Q: What does r2SCAN give for AlVO4 (P3121)?
A: The incompressibility is 13 GPa.

Task: estimate the r2SCAN result for Pa3AsN4 (R-3m).
Answer: incompressibility 181 GPa

Task: estimate the r2SCAN+rVV10 result for Mg2TlSn2As5 (C222).
Answer: incompressibility 54 GPa

Task: estimate the r2SCAN+rVV10 result for orthorhombic Ba<sub>7</sub>Cu<sub>2</sub>Bi (Cmc2<sub>1</sub>, orthorhombic).
Answer: incompressibility 16 GPa

Task: estimate the r2SCAN result for Mo4PdAuN2 (P-3m1).
Answer: incompressibility 263 GPa

Task: estimate the r2SCAN result for KScMo12S26 (P-6).
Answer: incompressibility 27 GPa

Q: What does r2SCAN+rVV10 give for trigonal Bi<sub>6</sub>Zn<sub>2</sub>Te<sub>4</sub>Se<sub>2</sub>S<sub>5</sub> (P3m1, trigonal)?
A: The incompressibility is 38 GPa.

Q: What does r2SCAN+rVV10 give for orthorhombic CuAsSe (Pnma, orthorhombic)?
A: The incompressibility is 72 GPa.

Q: What does r2SCAN give for orthorhombic Sr<sub>2</sub>Pd<sub>2</sub>Al (Fdd2, orthorhombic)?
A: The incompressibility is 54 GPa.

Task: estimate the r2SCAN+rVV10 result for HfZrGe2SbTe (P4/nmm).
Answer: incompressibility 101 GPa

Q: What does r2SCAN give for CsTa2Se4 (No. 25)?
A: The incompressibility is 44 GPa.

Q: What does r2SCAN+rVV10 give for orthorhombic SrCaTeSe (Pmmn, orthorhombic)?
A: The incompressibility is 44 GPa.

Q: What does r2SCAN+U+rVV10 give for monoclinic CuCr<sub>2</sub>O<sub>7</sub> (P2<sub>1</sub>, monoclinic)?
A: The incompressibility is 22 GPa.

Q: What does r2SCAN+rVV10 give for monoclinic CsTi<sub>9</sub>N<sub>12</sub> (C2/m, monoclinic)?
A: The incompressibility is 103 GPa.

Q: What does r2SCAN give for tetragonal SrRh<sub>2</sub>Ge<sub>2</sub> (I4/mmm, tetragonal)?
A: The incompressibility is 90 GPa.

Task: estimate the r2SCAN+rVV10 result for orthorhombic Cs<sub>2</sub>GeCl<sub>4</sub> (P2<sub>1</sub>2<sub>1</sub>2, orthorhombic).
Answer: incompressibility 13 GPa